Computed values

PET-OMat-S (machine-learned potential) predicts that ordered Ge2.5Si0.5N4 (F-43m, no. 216) (+0.75% biaxial strain in the (111) plane) has an E_strained − E_unstrained of 1.907 meV/atom and a ⟨σ_∥⟩ (tension positive) of 4.088 GPa.
hybrid DFT (HSE06) gives NbMo3CN3 (P3m1, no. 156) (remark: doubtful: it includes the strain energy of another functional's geometry) a formation energy from the elements of -0.54 eV per atom.
DFT (PBEsol) gives Pt2Ge (I4/mmm, no. 139) (on the lattice of Pt2Si) a density of states N(E) averaged over approximately E_F ± 0.2 eV of 0.251 states/eV per atom, an average band velocity magnitude at E_F of 10.35 10⁵ m/s, a Drude plasma energy ħω_p averaged over directions of 7.085 eV, an ab-plane unscreened plasma frequency of 5.871 eV, a c-axis Drude plasma frequency of 9.036 eV and an orientation-averaged ρλ product of 11.09 10⁻¹⁶ Ω m².
r2SCAN+rVV10 predicts that MgYAu4 (F-43m) has a density of states N(E) averaged over approximately E_F ± 0.2 eV of 0.535 states/eV per atom.
mBJ gives Sc2InAlN4 (R-3m, no. 166) an electron effective mass of 0.66 m_0.
DD-RSH-CAM predicts that ZrTi2O6 (Cm, no. 8) (at 2.5 GPa) has a theoretical bandgap energy of 5.95 eV.
DFT (r2SCAN) gives SrMgAg2In2 (C2/m) a cell parameter a of 8.204 Å, a b lattice parameter of 4.763 Å, a cell parameter along the c axis of 7.646 Å, a crystallographic density D_x of 6.194 g/cm^3, an average nearest-neighbour interatomic distance of 2.931 Å and an average bond length from In to its 10 closest atoms of 3.133 Å.
DFT (r2SCAN) predicts that BaCuGe3 (Fmm2) has a cell parameter along the c axis of 10.20 Å, a crystallographic density D_x of 6.563 g/cm^3, an average nearest-neighbour interatomic distance of 2.709 Å and an average bond length from Cu to its 5 closest atoms of 2.535 Å.